Calculations on a neutral Ni vacancy in La-Ni-Ga compound La2Ni2Ga (No. 65) (30-atom cell, from the pure elements) with MACE-MPA-0 (machine-learned potential) yield a formation energy E_f of 0.7 eV.